Computed values

Within SevenNet-l3i5 (machine-learned potential), GeSiN₂O(100) (P2₁) (d_slab = 19.2 Å) is found to have a surface energy of 1.7 J/m². Within SevenNet-l3i5 (machine-learned potential), Pt substituting for Co in C15 TaCo2 (Fd-3m) (1 in 16) is found to have a substitution energy of -0.3 eV. Within DFT (PBE), Ti₂IrNiGe₂ (Pmn2₁) is found to have a bulk modulus of 171 GPa. The (11-20) surface of TiWCN (P3m1) (8.6 Å film) was studied in DFT-LDA, where its surface energy equals 3.6 J/m². WVS₄ (P-6m2) was studied in PBE+D3(BJ), where its density of states within about 0.4 eV of the Fermi level equals 0.296 states/eV per atom, its spin polarisation near the Fermi level equals -19.15 % and its largest spin moment on one atom equals 0.606 μB. Within r2SCAN meta-GGA, WMo₂(001) (Cmcm) (d_slab = 11.1 Å) is found to have a theoretical band gap of 0.0 eV. OsRuAs₄ (P2/m) was studied in DFT (PBEsol), where its theoretical smallest direct gap equals 0.696 eV. Within DFT (PBEsol), the (11-20) surface of Na6SbBi (P-6m2) (13.4 Å film) is found to have a mean distance to the nearest neighbour of 3.081 Å, a distance between the film's outermost nuclei of 11.09 Å and a shortest distance between two atoms of 2.967 Å.